Computed values

Task: estimate the r²SCAN result for Mg substituting for W in WO3 in P4/nmm (1 in 8) (remark: doubtful: two programs disagree under PBEsol).
Answer: ΔE_sub 8.41 eV

Task: estimate the TM result for Y4SiPTe2 in P2/m.
Answer: atomic volume 26.0 A^3/atom

Q: What does AM05 give for FrLiPo in P4/nmm?
A: The computed maximum gap around the Fermi energy is 1.191 eV and the computed energy gap between occupied and unoccupied states is 1.191 eV.

Q: What does SCAN+rVV10 give for the (100) intermetallic Y2ScAu surface in Imm2 (3.6 Å slab) (remark: doubtful: it includes the strain energy of another functional's geometry)?
A: The surface formation energy is 1.43 J m⁻².